wurtzite AlN with B on 8.33% of the cation sites, (0001) film at +1% biaxial strain, one quasi-random Al44B4N48 cell, lowest unconstrained path found for polarization reversal in 48 formula units by HSE06 on r2SCAN+rVV10 geometries (remark: not checked against measurements) → ferroelectric switching barrier 78.9 meV per formula unit
polar orthorhombic (Pca21) Hf0.5Zr0.5O2 with Ca on 6.25% of the cation sites and W on 6.25% of the cation sites, stress-free, one quasi-random Hf14Zr14Ca2W2O64 cell, uniform polarization reversal with the polar and spacer layers swapping roles by HSE06 on r2SCAN+rVV10 geometries (remark: not checked against measurements) → ferroelectric switching barrier 33.2 meV per formula unit
Pca2₁ HfO2 with La on 6.25% and W on 3.12% of the cation sites, zero stress, single Hf29La2WO64 SQS, homogeneous polarization switching via Pbcm, O ions crossing the cation planes by r²SCAN (remark: not checked against measurements) → ferroelectric switching barrier 166.0 meV per formula unit, energy difference between the reversed and initial states at fixed dopant positions 3.4 meV per formula unit, half of the polarisation reversal 2P_s along the c-axis 69.8 μC/cm2
Ti-doped polar orthorhombic Hf0.5Zr0.5O2 (Pca2₁) with Ti on 6.25% of cation sites, (111) film, +1% biaxial strain, Hf15Zr15Ti2O64 SQS cell, homogeneous polarization switching with polar and spacer layers interchanged by r2SCAN+rVV10 (remark: not checked against measurements; another path to the same state is lower) → ferroelectric switching barrier 64.7 meV per formula unit
polar orthorhombic HfO2 whose cation sites are 12.5% Al and 6.25% Ti, with 3.12% of the O sites vacant to compensate, 0 GPa, one Hf26Al4Ti2O62 quasirandom supercell, spatially uniform +P to −P switching, tetragonal pathway by HSE06 on r2SCAN+rVV10 geometries (remark: not checked against measurements; the polar phase is strongly distorted; includes an atom's hop to another site; the tetragonal structure is distorted) → ferroelectric switching barrier 27.1 meV per formula unit
ZrO2 in the polar orthorhombic Pca2_1 phase, (111) film at 0% in-plane biaxial strain, single-domain switching via the tetragonal structure by GGA-PBEsol (remark: not checked against measurements) → ferroelectric switching barrier 42.0 meV per formula unit, half of the polarisation reversal 2P_s along the c-axis 54.5 μC/cm2
Ge-doped polar orthorhombic Hf0.5Zr0.5O2 (Pca2₁) with Ge on 6.25% of cation sites, (001) film, 0% biaxial strain, Hf15Zr15Ge2O64 SQS cell, homogeneous polarization switching with polar and spacer layers interchanged by HSE06 on r2SCAN+rVV10 geometries (remark: not checked against measurements) → ferroelectric switching barrier 29.8 meV per formula unit
In-doped wurtzite Al0.75Sc0.25N with In on 12.5% of cation sites, unstressed, one Al30Sc12In6N48 SQS, uniform polarity inversion across the flat-layer hexagonal state by r2SCAN+rVV10 (remark: not checked against measurements) → ferroelectric switching barrier 156.8 meV per formula unit, energy difference between the reversed and initial states at fixed dopant positions 7.6 meV per formula unit, half of the polarisation reversal 2P_s along the c-axis 116.2 μC/cm2
polar Pca2₁ ZrO2 containing Y on 6.25% of cation sites together with compensating O-site vacancies on 1.56% of O sites, biaxially strained (-2%) (111) film, single Zr30Y2O63 SQS, coherent polarization reversal, O-crossing path through Pbcm (cation planes traversed) by LDA (remark: not checked against measurements) → ferroelectric switching barrier 121.1 meV per formula unit, energy difference between the reversed and initial states at fixed dopant positions 7.0 meV per formula unit, half of the polarisation reversal 2P_s along the c-axis 66.6 μC/cm2
polar orthorhombic (Pca21) Hf0.5Zr0.5O2 with Gd on 6.25% of the cation sites, Ga on 6.25% of the cation sites and compensating vacancies on 3.12% of the O sites, stress-free, one quasi-random Hf14Zr14Gd2Ga2O62 cell, lowest unconstrained path found for polarization reversal in 32 formula units by HSE06 on r2SCAN+rVV10 geometries (remark: not checked against measurements; may be too low) → ferroelectric switching barrier 67.8 meV per formula unit
polar orthorhombic (Pca21) HfO2 with Ce on 6.25% of the cation sites, (111) film at +3% biaxial strain, one quasi-random Hf30Ce2O64 cell, uniform polarization reversal with oxygen crossing the cation planes, through Pbcm by GGA-PBEsol (remark: not checked against measurements) → ferroelectric switching barrier 181.6 meV per formula unit, energy difference between the reversed and initial states at fixed dopant positions -9.2 meV per formula unit, half of the polarisation reversal 2P_s along the c-axis 76.0 μC/cm2
polar Pca2₁ ZrO2 containing Ca on 3.12% of cation sites together with compensating O-site vacancies on 1.56% of O sites, biaxially strained (+3%) (001) film, single Zr31CaO63 SQS, coherent polarization reversal, O-crossing path through Pbcm (cation planes traversed) by GGA-PBEsol (remark: not checked against measurements) → ferroelectric switching barrier 144.5 meV per formula unit, energy difference between the reversed and initial states at fixed dopant positions 0.0 meV per formula unit, half of the polarisation reversal 2P_s along the c-axis 71.0 μC/cm2